W2Cu3Rb3S7 (P21) | HSE06 hybrid DFT | calculated electronic band gap 0.36 eV
BeK2SiS4 (Fddd) | HSE06 hybrid DFT | calculated electronic band gap 4.38 eV
WBeO4 (P3121) | r2SCAN+U | calculated electronic band gap 5.42 eV
YLu3N4 (P63/mmc) | HSE06 hybrid DFT | calculated electronic band gap 1.56 eV
Sr7Ag7CuCdAs8O32 (Cm) | r2SCANh | calculated electronic band gap 1.81 eV
Lu2SeS2 (C2/c) | DD-RSH-CAM with spin-orbit coupling | calculated electronic band gap 3.46 eV
WAl2O6 (Pnma) | DD-r2SCANH with spin-orbit coupling | calculated electronic band gap 5.00 eV
W6GdLa3O23F (P1) | HSE06 hybrid DFT | calculated electronic band gap 1.76 eV
Y3SbO7 (Cmcm) | HSE06 hybrid DFT | calculated electronic band gap 4.82 eV
half-Heusler SnRhNb | r2SCAN meta-GGA | calculated electronic band gap 0.88 eV
ordered Sn0.2Ge0.4Si0.4 (C2) | HSE06 hybrid DFT | calculated electronic band gap 0.99 eV
Mo2WTa2O14 (C2/m) | DD-r2SCANH with spin-orbit coupling | calculated electronic band gap 3.94 eV
LiNaS (P4/nmm) | HSE06 hybrid DFT | calculated electronic band gap 4.21 eV
SiC (Aem2) | HSE06 hybrid DFT | calculated electronic band gap 3.25 eV; vs expt.: SiC (phase not stated): band gap = 2.3 eV (298 K, one of two polymorphs)
Mn14AgS14At (C2) | HSE06 hybrid DFT | calculated electronic band gap 3.13 eV
W3Al2Li2TeO16 (P1) | DD-r2SCANH with spin-orbit coupling | calculated electronic band gap 5.25 eV
Ca6La6Ga18GeO6S35 (P1) | HSE06 hybrid DFT | calculated electronic band gap 1.86 eV
NbNaTe2 (P63/mmc) | HSE06 hybrid DFT | calculated electronic band gap 0.87 eV
ScAg3Sb2S6 (R3) | HSE06 hybrid DFT | calculated electronic band gap 1.86 eV
In2Be15Mg7Te24 (P1) | HSEsol | calculated electronic band gap 0.96 eV
V2AsSe (P21/m) | DFT (PBEsol) | calculated electronic band gap 0.00 eV
ordered Cs1.5K1.5Ba2TaO6 (F222) | HSE06 hybrid DFT | calculated electronic band gap 4.26 eV
Mg18GeSe6S13 (R3) | r2SCAN+rVV10 | calculated electronic band gap 2.67 eV
KMg4P3 (P4/mmm) | HSE06 hybrid DFT | calculated electronic band gap 1.87 eV